Crystal; Theory; Conduction band step from Al0.625Ga0.375Sb to InAs [eV]; Valence band step from InAs to Al0.625Ga0.375Sb [eV]; Calculated E_g(Al0.625Ga0.375Sb) [eV]; Calculated E_g(InAs) [eV]
Al0.625Ga0.375Sb/InAs on InAs0.8125Sb0.1875(001); HSE06+SOC; -1.388; 0.275; 1.281; 0.169